Calculated properties

compound	space group	system	functional	remark	result
(0 0 1)-oriented Ca2NO3P surface	Pnma	Ca-terminated, with 2 O beneath	r²SCAN	-	empty surface states below conduction bottom 1.59 eV; tensile surface stress averaged over directions 0.6 N/m
SrSnSiO5	C2/c	(10-2) surface, ending in 2 O over SrSnSiO, from the bulk band edges	HSE06	-	ionization energy 7.7 eV
InGa2Cl7 (indium gallium chloride)	Pna21	(0 0 1) surface plane, Cl-terminated, with Cl beneath, from the bulk band edges	r2SCAN+rVV10	-	ionization energy 7.5 eV
α-Al2O3	R-3c	F_{O}-V_{Al}	r²SCAN	the host may rearrange around F_O–v_Al(+2); the host may rearrange around F_O–v_Al(+1)	transition level above valence band (+2/+1) -0.07 eV